Simulation summary

With r²SCAN+rVV10, we obtain for Cu2HgSiTe2Se2 (C2) a shear modulus of 24 GPa and a Young's modulus of 64 GPa.
With r²SCAN+U, we obtain for delafossite CoCuO2 (No. 166) a magnetic moment of 0.0 μB/atom.
With r2SCAN, we obtain for Ca2Na3O6Sb (No. 70) a calculated least direct gap of 3.67 eV.
Calculations on BiCuOS (P4/nmm) with rev-vdW-DF2 yield a density of 8.25 g/cm³ and an energy above competing phases of -31 meV/atom.
Calculations on ordered Cd0.0625Zn0.9375 (No. 187) (face: (0 0 1)) with r²SCAN+rVV10 yield a mean surface energy of the equilibrium shape of 0.78 J/m², a share of the equilibrium shape on its main form of face of 45 %, a flatness of the equilibrium shape of 1.65, an elongation of the equilibrium shape of 1, a sphericity of the equilibrium shape of 0.87 and a formation energy of a 5 nm particle of 0.124 eV per atom.
Calculations on MgCdZnF6 (P42nm) with r2SCAN yield a density of 4.68 g/cm³, an energy above competing phases of 29 meV/atom and a cohesive energy of 4.00 eV/atom.
With HSE06, we obtain for ordered Ga0.5Al0.5N (No. 65) a calculated least direct gap of 4.24 eV.
With r2SCAN, we obtain for the (10-11) ordered Ge0.125Si0.875 surface (No. 166) (remark: may be polar) a surface energy of 1.6 J/m2.